Simulation summary

Task: estimate the PBEsol result for substitutional Al on Ni sites at the Σ3 (112)[11̄0] STGB in CsCl-structured NiAl (solute coverage of 1.24 nm⁻²) (remark: not checked against measurements).
Answer: lowest segregation energy relative to the same kind of site in bulk NiAl (negative if bound) -0.50 eV